First-principles data

bare rutile SnO2(110), ordered monolayer of the amine C4H11N (R-NH2 → RNH2*, R = butyl) | rev-vdW-DF2 (remark: not checked against measurements; sensitive to the slab's thickness; a small difference, which magnifies errors) | incremental reaction energy per added molecule (2.33 → 3.11 nm⁻², negative if exothermic): -1.7 eV
hydroxyl-covered m-ZrO2(-111) bearing 4.5 bridging OH/nm², ordered monolayer of the silanetriol C4H12O3Si (O-H* + R-Si(OH)3 → O-Si(OH)2R* + H2O, R = butyl) | BEEF-vdW on rev-vdW-DF2 geometries (remark: not checked against measurements; the silanes aren't cross-linked; a small difference, which magnifies errors; at one density or more, includes a rearrangement of the surface; at one density or more, protons moved, so the layer isn't quite the equation's product) | incremental reaction energy per added molecule (2.25 → 4.51 nm⁻², negative if exothermic): -0.3 eV
bare rutile TiO2(110), ordered monolayer of the sulfonic acid C4H10O3S (R-SO3H → RSO3* + H*, R = butyl, H* on a surface anion) | optB88-vdW on rev-vdW-DF2 geometries (remark: not checked against measurements; sensitive to the slab's thickness; a small difference, which magnifies errors; at one density or more, not every molecule is bonded to the surface; at one density or more, protons moved, so the layer isn't quite the equation's product) | incremental reaction energy per added molecule (3.49 → 5.23 nm⁻², negative if exothermic): -1.2 eV
hydroxylated (0001) surface of α-Al2O3 with a bridging OH coverage of 15.3 per nm², ordered monolayer of the aminosilane C10H16F9NSi (O-H* + R-SiMe2(NMe2) → O-SiMe2R* + HNMe2, R = 1H,1H,2H,2H-perfluorohexyl) | rev-vdW-DF2 (remark: not checked against measurements; a small difference, which magnifies errors) | incremental reaction energy per added molecule (2.04 → 2.56 nm⁻², negative if exothermic): -0.5 eV | incremental reaction energy per added molecule (2.56 → 3.41 nm⁻², negative if exothermic): 4.4 eV
Ir(111) (clean surface), ordered monolayer of the sulfonic acid C4H10O3S (R-SO3H → RSO3* + ½ H2, R = butyl) | rev-vdW-DF2 (remark: not checked against measurements; a thicker slab probably binds a little more strongly; a small difference, which magnifies errors) | incremental reaction energy per added molecule (3.93 → 4.49 nm⁻², negative if exothermic): -1.1 eV | incremental reaction energy per added molecule (4.49 → 5.24 nm⁻², negative if exothermic): -0.4 eV
bare ZrN(100), ordered monolayer of the amine C8H19N (R-NH2 → RNH2*, R = octyl) | optB88-vdW on rev-vdW-DF2 geometries (remark: not checked against measurements; a small difference, which magnifies errors) | incremental reaction energy per added molecule (3.18 → 3.82 nm⁻², negative if exothermic): -1.8 eV | incremental reaction energy per added molecule (3.82 → 4.77 nm⁻², negative if exothermic): -1.6 eV
bare WC(0001), ending in W, ordered monolayer of the carboxylic acid C13H26O2 (R-COOH → RCOO* + ½ H2, R = dodecyl) | BEEF-vdW on rev-vdW-DF2 geometries (remark: not checked against measurements; a small difference, which magnifies errors; at one density or more, a carboxylate has bent over, and binds through its carbon too) | incremental reaction energy per added molecule (3.90 → 4.55 nm⁻², negative if exothermic): -1.2 eV | incremental reaction energy per added molecule (4.55 → 5.47 nm⁻², negative if exothermic): -2.3 eV
Ni(111) (clean surface), ordered monolayer of the alcohol C10H5F17O (R-OH → RO* + ½ H2, R = 1H,1H,2H,2H-perfluorodecyl) | rev-vdW-DF2 (remark: not checked against measurements; a small difference, which magnifies errors) | incremental reaction energy per added molecule (2.40 → 2.75 nm⁻², negative if exothermic): -0.8 eV | incremental reaction energy per added molecule (2.75 → 3.21 nm⁻², negative if exothermic): -1.2 eV
unpassivated (110) face of rutile-structured GeO2, ordered monolayer of the alcohol C4H10O (R-OH → RO* + H*, R = butyl, H* on a surface anion) | r²SCAN+rVV10 on rev-vdW-DF2 geometries (remark: not checked against measurements; sensitive to the slab's thickness; a small difference, which magnifies errors; at one density or more, protons moved, so the layer isn't quite the equation's product) | incremental reaction energy per added molecule (2.80 → 3.74 nm⁻², negative if exothermic): -1.7 eV | incremental reaction energy per added molecule (3.74 → 4.20 nm⁻², negative if exothermic): -0.7 eV